hydroxylated α-phase Al2O3(0001) at 15.3 bridging OH per nm², reaction O-H* + Ga(NMe2)3 → O-Ga(NMe2)2* + HNMe2 (first ligand exchange), slab area 1.37 nm² per cell by rev-vdW-DF2//r2SCAN+rVV10 (remark: r2SCAN+rVV10 missed its lab check on barriers; a lower path may exist; other bonds change too) -> reverse barrier (from the adsorbed products) 0.64 eV, overall barrier (largest rise from any state to a later one, desorption included) 0.64 eV
α-cristobalite SiO2(101) surface with 4.9 single silanols/nm², etch step (*NH)Si(CH3)3 + HCl(g) → *NH2 + SiCl(CH3)3(g) (HCl breaking the last Si-N back bond), supercell cross-section 1.63 nm² by r2SCAN+rVV10 (remark: this method missed its lab check on barriers; a higher saddle may lie on the way; the saddle covers only a later part of the step; the saddle covers only part of the step) -> reverse barrier (from the adsorbed products) 0.94 eV
dangling bond on an As atom bonded to two Ga atoms and one In atom close to the In0.5Ga0.5As(110)/Al2O3 interface, 1.0 Å into the In0.5Ga0.5As from interface 1, the upper (110) face of In0.5Ga0.5As against Al2O3, total charge 0, reaction: As• + H2O → As-OH + H by HSE06 (remark: one path at one site in one model; the released atom ends up bonded, not free; an end point may not be fully relaxed; the climb out of an intermediate well exceeds this barrier; more than one step, with one saddle converged; not checked against measurements) -> reverse barrier 0.38 eV
H-terminated InN(0001), reaction H* + H* → H2(g) (recombinative desorption) at two neighbouring top atoms (In-H and In-H), H coverage of 3/4 monolayer, surface supercell of 1.30 nm² by HSE06-D3(BJ)//r2SCAN+rVV10 (remark: r2SCAN+rVV10 missed its lab check on barriers; its electronic state is in doubt) -> reverse barrier (from the adsorbed products) 0.67 eV
near-interface C adatom dangling bond over second-layer C, 3 × Si back bonds, SiO2 on polar 4H-SiC, 0.5 Å into the amorphous SiO2 from interface 1, the Si face, (0001), of 4H-SiC against SiO2, total charge 0, reaction: among the atoms of C• + H2O, a step that breaks Si-C and O-H and forms C-H by r2SCAN+rVV10 (remark: one path at one site in one model; a more direct path may be much lower; not checked against measurements) -> reverse barrier 3.27 eV
threefold-coordinated Ge with two Si and one Ge neighbours and an unpaired dangling bond, near SiO2 on relaxed Si0.5Ge0.5(001), 0.5 Å into the Si0.5Ge0.5 from interface 2, total charge 0, reaction: Ge-H + HF → Ge-F + H2 by HSE06 (remark: one path at one site in one model; the products have a lower arrangement; not checked against measurements) -> reverse barrier 1.07 eV, reaction energy (final less initial state) 0.48 eV
4H-SiC(11-20) slab with the remaining surface sites capped by H atoms, reaction AlCl3(g) → AlCl2* + Cl* (dissociative adsorption; AlCl2 goes to the C atom and Cl to the Si atom) at two bonded surface atoms (bare Si and bare C), slab area 1.07 nm² per cell by RPBE//r2SCAN+rVV10 (remark: r2SCAN+rVV10 missed its lab check on barriers; a higher saddle may lie on the way; the saddle covers only a later part of the step; the saddle covers only part of the step) -> reverse barrier 0.04 eV
otherwise H-covered Ge(001)-2×1, reaction Br* + H* → HBr(g) (recombinative desorption) at facing atoms of two dimer rows (Ge-Br and Ge-H), 2.56 nm² cell by HSE06-D3(BJ)//r2SCAN+rVV10 (remark: r2SCAN+rVV10 missed its lab check on barriers; a spin crossing wasn't calculated; its electronic state is in doubt) -> reverse barrier (from the adsorbed products) 0.01 eV, overall barrier (largest rise from any state to a later one, desorption included) 2.65 eV
clean Si0.5Ge0.5(001)-(2×1) strained to Si (−2.0%), reaction B (adatom) + Si (top layer) → B (top layer) + Si (adatom) (an adatom's exchange into the top layer), periodic surface cell, 2.36 nm² by HSE06-D3(BJ)//r2SCAN+rVV10 (remark: not checked against measurements; its electronic state is in doubt; one random arrangement of the alloy) -> reverse barrier (largest rise from a minimum to a saddle) 1.23 eV
Ga DB backed by three N atoms near the GaN(1-100)/SiO2 interface, 0.7 Å into the GaN from interface 2, total charge +1, reaction: Ga-H + H on an anion → bare Ga + H2 by HSE06 (remark: one path at one site in one model; not checked against measurements) -> reverse barrier 0.30 eV
clean InP (111)A substrate with the (2×2) surface structure, reaction GaCl3(g) → GaCl2* + Cl* (dissociative adsorption; GaCl2 goes to the P atom and Cl to the In atom) at two bonded surface atoms (bare In and bare P), periodic surface cell, 1.80 nm² by r2SCAN+rVV10 (remark: this method missed its lab check on barriers; other bonds change too) -> reverse barrier 0.83 eV
Ta(110) with a terrace Cl density of 0.8 per nm², etch step *TaCl + *Cl → TaCl2(g) (the Ta is an adatom, and takes Cl from the terrace), 1.23 nm^2 surface supercell by rev-vdW-DF2//r2SCAN+rVV10 (remark: not checked against measurements; a higher saddle may lie on the way; the product is barely a minimum) -> reverse barrier (from the adsorbed products) 0.02 eV
bare bixbyite Y2O3(111), ligand transfer O* + SO2Cl2 → O-SO2Cl* + Cl*, which hands Cl to a top Y atom (originally bonded to 5 O), 1.94 nm² cell by rev-vdW-DF2//r2SCAN+rVV10 (remark: not checked against measurements; a barrierless path may exist; a higher saddle may lie on the way; the saddle covers only a later part of the step; the saddle covers only part of the step) -> reverse barrier 1.31 eV
β-Si3N4(10-10) with 4.5 NH2 and 4.5 NH per nm², etch step (*N)2SiF2 + HCl(g) → (*N)SiClF2 + *NH (HCl breaking the Si-N back bond; once the site has reacted with 1 HF), 1.32 nm² cell by r2SCAN+rVV10 (remark: this method missed its lab check on barriers; a higher saddle may lie on the way; the saddle covers only a later part of the step; the saddle covers only part of the step) -> reverse barrier 1.55 eV
otherwise H-covered GaN(0001), reaction SiH3* + H* → SiH4(g) (recombinative desorption) at two neighbouring top atoms (Ga-SiH3 and Ga-H), H on three top atoms in four, 1.05 nm² cell by rev-vdW-DF2//r2SCAN+rVV10 (remark: r2SCAN+rVV10 missed its lab check on barriers; a higher saddle may lie on the way; the saddle covers only a later part of the step; the saddle covers only part of the step; the surface rearranged as it relaxed) -> reverse barrier (from the adsorbed products) 0.24 eV
near-interface Si dangling-bond defect backed by one Si and two O in SiO2 on Si(111), 1.4 Å into the amorphous SiO2 from interface 1, total charge 0, reaction: Si• + H2O → Si-OH + H by LC-ωPBE (remark: one path at one site in one model; the bonds that change differ from those named; the released atom ends up bonded, not free; an end point may not be fully relaxed; the path dips below its end; only one step of a longer route, starting from an intermediate; not checked against measurements) -> reverse barrier 0.79 eV
dangling bond of Si3≡Si• type near the Si(001)/Si2N2O interface, 1.0 Å into the Si from interface 2, total charge 0, reaction: Si• + H2O → Si-OH + H by HSE06 (remark: one path at one site in one model; the bonds that change differ from those named; the released atom ends up bonded, not free; not checked against measurements) -> reverse barrier 1.29 eV
O(Hf)2 dangling-bond defect near the a-HfO2/ML-MoS2 interface, 1.2 Å into the amorphous HfO2 from interface 1, total charge 0, reaction: O-H → bare O + H on a nearby anion by RPBE (remark: one path at one site in one model; the products have a lower arrangement; not checked against measurements) -> reverse barrier 0.30 eV, reaction energy (final less initial state) 0.44 eV
anatase TiO2(001) ALD starting surface with 4.7 terminal hydroxyls (OH) per nm², reaction O-H* + SiMe3(NMe2) → O-SiMe3* + HNMe2 (first ligand exchange), periodic surface cell, 1.28 nm² by rev-vdW-DF2//r2SCAN+rVV10 (remark: r2SCAN+rVV10 missed its lab check on barriers; a barrierless path may exist; a higher saddle may lie on the way; a lower path may exist; the saddle covers only a later part of the step; the saddle covers only part of the step) -> reverse barrier (from the adsorbed products) 0.93 eV
Si(111), with one H on each top Si atom, etch step (*Si)3SiH + Br(g) → (*Si)3Si• + HBr(g) (Br• taking H), 1.15 nm² cell by HSE06-D3(BJ)//r2SCAN+rVV10 with a CCSD(T) cluster correction (remark: this method missed its lab check on barriers; a barrierless path may exist; semilocal DFT tends to lower or remove radicals' barriers; the product is barely a minimum; the saddle may be that of another motion) -> reverse barrier (from the adsorbed products) 0.01 eV, overall barrier (largest rise from any state to a later one, desorption included) 0.12 eV
Ge dangling-bond centre with two Ge and one Si neighbours near the interface of SiO2 and relaxed Si0.25Ge0.75(001), 0.5 Å into the Si0.25Ge0.75 from interface 2, total charge 0, reaction: Ge-H + H2O → Ge-OH + H2 by HSE06 (remark: one path at one site in one model; the products have a lower arrangement; not checked against measurements) -> reverse barrier 0.95 eV, reaction energy (final less initial state) 1.04 eV
hydroxylated monoclinic ZrO2(-111) at 2.3 terminal OH nm⁻², 2.3 bridging OH nm⁻² and 2.3 H2O nm⁻², etch step *Zr + *OH + HF(g) + HF(g) → *Zr-F + HF(g) + H2O(g) (HF turning OH into H2O, with a second HF as the proton's relay), supercell cross-section 1.33 nm² by r2SCAN+rVV10 (remark: not checked against measurements; a higher saddle may lie on the way; a lower path may exist; the product is barely a minimum; the saddle covers only a later part of the step; the saddle covers only part of the step) -> reverse barrier (from the adsorbed products) 0.03 eV
O monovacancy near the interface of SnO(001) capped with amorphous Al2O3, 2.7 Å into the amorphous Al2O3 from interface 1, total charge +1, reaction: H in the O vacancy → the vacancy + H on a nearby anion by HSE06+D3(BJ) (remark: one path at one site in one model; an end point may not be fully relaxed; the products have a lower arrangement; not checked against measurements) -> reverse barrier 0.09 eV, reaction energy (final less initial state) 2.12 eV
bare (110) surface of GaSb, etch step *GaBr + HBr(g) → *GaBr-Br + H (on 1 Sb), where Br is shared with Ga (HBr splitting its H-Br bond; once the site has reacted with 1 HBr), supercell cross-section 1.58 nm² by HSE06-D3(BJ)//r2SCAN+rVV10 (remark: not checked against measurements; a barrierless path may exist; a higher saddle may lie on the way; the molecule first splits at other atoms; the saddle covers only a later part of the step; the saddle covers only part of the step) -> reverse barrier 0.07 eV